First-principles data

Compound & Symmetry & Functional & Formation energy from the elements [eV per atom] \\
\hline
hexagonal Tl3TaO4 & P6_3/m & r2SCANh & -1.80 \\
CaPtGe2 & Immm & r2SCAN meta-GGA & -0.79 \\